First-principles data

formula & theory & remark & κ$_{AF}$ at 600 K [W/m·K] \\
\hline
amorphous Sn14As5Se72Te9 & r²SCAN+rVV10 & a learned potential made the glass; this method failed its lab check; its conductivities tend to be low & 0.135 \\